Formula  Space group  Case  Functional  Remark  Carbon-13 contact hyperfine coupling [MHz]  ¹³C anisotropic hyperfine parameter b (A∥ = a + 2b) [MHz]  Spin-up minus spin-down electron count in the atom's Voronoi cell [electrons]
3C-SiC  F-43m, cubic  Rh-for-Si substitution, 3C polytype, charge -1, spin 1, about Cs symmetry, nucleus: C with 4 Si at 1.88 to 1.90 Å, 4.76 Å from the atom with the most spin, mean of 4 alike, the lower in isotropic coupling's size of 2 such  PBEsol on HSE06 geometries  the ground state is unsure  6.93  0.31  0.008